DFT results

CsRb2NbSe3Te (space group Cm), +3% uniaxial strain along [010]; LDA; atomic volume: 35 Å³ per atom
Pt4Pb (space group I4/m); LDA; atomic volume: 16 Å³ per atom